Simulation summary

According to r2SCAN+D3(BJ)-ATM, an atomically thin sheet of Hf2ZrS4Se2 has a calculated maximum gap around the Fermi energy of 1.212 eV and a calculated energy gap between occupied and unoccupied states of 1.212 eV.
At the r2SCAN meta-GGA level, a (110)-oriented intermetallic Hf2FeCu surface (P4/mmm) (t_film = 4.4 Å) shows a specific surface energy of 1.87 J m⁻².
At the r2SCAN meta-GGA level, a (110)-oriented intermetallic Sc2Ag3 surface (I4/mmm) (t_film = 7.4 Å) shows a mean nearest-neighbour distance of 2.853 angstrom, a distance between the top and bottom atomic planes of the slab of 4.922 angstrom and a shortest interatomic distance of 2.823 angstrom.
According to PET-MAD-S 1.6 (machine-learned potential), B2NP (Pmn21) has a Voigt–Reuss–Hill shear modulus of 191.6 GPa, an E_VRH of 447.5 GPa, a ν (Hill average) of 0.168, an empirical Vickers hardness estimate of 28.94 GPa, a polycrystalline longitudinal sound velocity of 12.27 km/s and a polycrystalline transverse sound velocity of 7.756 km/s.
According to r2SCAN+SOC, a (100)-oriented intermetallic SrLa2Sn2 surface (P4/mbm) (t_film = 4.5 Å) has a specific surface energy of 0.91 J m⁻².
According to r2SCAN meta-GGA, the point defect In_Ti in h-TiAl2 (1 out of 12) has a density of states within about 0.4 eV of the Fermi energy of 0.471 states/eV per atom.
According to DFT (PBEsol), the point defect Ti_V in VMo2S4 (vanadium molybdenum sulfide) (P-1) (1 out of 4) has a lattice parameter a of 3.149 angstrom, a b-axis lattice constant of 5.957 angstrom, a c-axis length of 6.531 angstrom, an average of the 6 shortest interatomic distances from the doping site of 2.425 angstrom and a per-atom volume change ΔV/V0 of 1.197 %.
At the r2SCAN meta-GGA level, the (111) surface of PdZn3 (Pm-3m) (4.4 Å film) shows a mean nearest-neighbour distance of 2.627 angstrom, a distance between the top and bottom atomic planes of the slab of 2.544 angstrom and a shortest interatomic distance of 2.627 angstrom.
According to DFT (PBEsol), intermetallic Cs2RbIn9 (I-4m2) has a ρ_calc of 5.543 g/cm³, a mean nearest-neighbour distance of 3.142 angstrom, a lattice parameter a of 7.072 angstrom, a c-axis length of 16.59 angstrom, an average nearest-neighbor distance around Cs (CN = 16) of 4.155 angstrom and an average nearest-neighbor distance around Rb (CN = 16) of 4.110 angstrom.
According to HLE17, the point defect K_Ba in Ba2In2O5 (barium indium oxide) (C2/m) (25% K doping) has a total spin moment per cell of 1.004 μ_B and a largest local magnetic moment (spin contribution) of 0.484 μ_B.
At the DFT (PBEsol) level, the point defect Ag_S in S (P3221) (1 out of 54) shows a substitutional energy of 0.88 eV.
According to r2SCAN meta-GGA, a thin (100)-oriented layer of intermetallic CaRuSn (thickness: approx. 9 Å, indexing: ordered cell, substitution: Cd for outermost Ca) (remark: doubtful: a label or description may not fit the structure that was computed) has a density of states within about 0.2 eV of the Fermi energy of 0.498 states/eV per atom.
According to rev-vdW-DF2, SnGe3Se4S4 (P1) has a V/N of 26.9 Å3/atom.
At the HSE06 hybrid DFT level, a (001)-oriented Nb4GeSe8 surface (F-43m) (t_film = 15.6 Å) shows a calculated VBM–CBM gap of 0.00 eV.
According to HSE06 hybrid DFT, the point defect V_Rh^× (8-fold site) in intermetallic Rh3CuAl2 (P4/mmm) (24-site supercell, all Δμ = 0 relative to the elemental phases) (remark: doubtful: it includes the strain energy of another functional's geometry) has an E_form of 1.77 eV.
According to HSE06 hybrid DFT, the point defect Mg_V in LiVSe2 (lithium vanadium selenide) (R3m) (1 out of 7) (remark: doubtful: it includes the strain energy of another functional's geometry) has a substitutional energy of -3.87 eV.
According to DFT (PBEsol), MnSbO4 (P2/c) has a magnetic moment per atom of 0.66 μB per atom.
At the r2SCAN meta-GGA level, the (100) surface of MgZnO2 (magnesium zinc oxide) (Pmmn) (t_film = 9.0 Å) shows an ionization energy of 5.00 eV.
At the DFT (PBEsol) level, a thin (001)-oriented layer of Sc3GeS2 (thickness ≈ 11 Å, indexed as {110} in the underlying cubic cell, Ga substituted for the outermost Sc) shows a density of states within about 0.2 eV of the Fermi energy of 0.352 states/eV per atom.
According to r2SCAN+D3(BJ), the (010) surface of Hf2NbVN4 (hafnium niobium vanadium nitride) (Cm) (t_film = 4.7 Å) (remark: doubtful: it includes the strain energy of another functional's geometry) has a specific surface energy of 3.14 J m⁻².
At the DFT (PBEsol) level, the (110) surface of HfNiGe (hafnium nickel germanide) (F-43m) (t_film = 8.2 Å) shows an ionization energy of 4.10 eV.
According to PET-MAD-S 1.6 (machine-learned potential), the point defect He_i^× in LaY5As6 (lanthanum yttrium arsenide) (C2/m) (36-site supercell, all Δμ = 0 relative to the elemental phases) has an E_form of 1.53 eV.
At the r2SCAN meta-GGA level, Ag2CuVTe4 (silver copper vanadium telluride) (P-42m) shows an energy at which optical absorption first reaches 10 per micrometre of 1.354 eV, a reflectance R at λ = 589 nm of 34.65 %, a n(589 nm) of 2.882, an extinction coefficient k at 589 nm of 1.603, a n(193 nm) of 1.970 and an extinction coefficient k at 193 nm of 1.646.
According to r2SCAN meta-GGA, the point defect Mg_Sn in intermetallic Cu3Sn (P63/mmc) (1 out of 6) has a density of states within about 0.4 eV of the Fermi energy of 0.279 states/eV per atom.
At the r2SCAN meta-GGA level, the point defect In_Cu (site 2 of 3) in gamma-CuMoO4 (1 out of 6) (remark: doubtful: two programs disagree under PBEsol) shows a total spin moment per cell of 4 μ_B.
At the r2SCAN+SOC level, the (10-10) surface of Ti6CuTe2 (P-62m) (18.3 Å film) shows a density of states within about 0.2 eV of the Fermi energy of 1.111 states/eV per atom.
At the SG4 level, the point defect Se_Te in MoCu3Te4 (molybdenum copper telluride) (P-43m) (1 out of 16) shows a density of states within about 0.4 eV of the Fermi energy of 0.638 states/eV per atom.
At the r2SCAN+D3(BJ) level, NbSnSe4 (niobium tin selenide) (C2/m) shows a V/N of 24.7 Å3/atom.
At the HSE06 hybrid DFT level, a thin (110)-oriented layer of intermetallic Ta4Rh (film thickness ~10 Å, {310}-oriented with respect to the parent cubic axes) shows a work function φ of 4.05 eV.
According to r2SCAN+SOC, a (10-10)-oriented intermetallic Sr3PdSn3Bi2 surface (P-62m) (t_film = 14.1 Å) (remark: doubtful) has a work function φ of 2.87 eV.
At the PET-MAD-S 1.6 (machine-learned potential) level, Mg2Cd3Se3Te2 (R3m) shows a V/N of 30.4 Å3/atom.
According to r2SCAN meta-GGA, a (001)-oriented Pb3SeTe2 surface (Immm) (t_film = 6.7 Å) has a mean nearest-neighbour distance of 3.103 angstrom, a distance between the top and bottom atomic planes of the slab of 4.545 angstrom and a shortest interatomic distance of 2.997 angstrom.